Computed values

PtAl (P213), Cl on Al's site by r2SCAN meta-GGA (remark: not checked against measurements) -> defect formation energy relative to the lowest-energy Cl site at the Pt-rich limit where a native defect becomes spontaneous 0.00 eV, defect formation energy relative to the lowest-energy Cl site at the Al-rich limit where a native defect becomes spontaneous 2.99 eV, formation energy relative to the most stable Cl site, at the midpoint of the chemical potential range 1.02 eV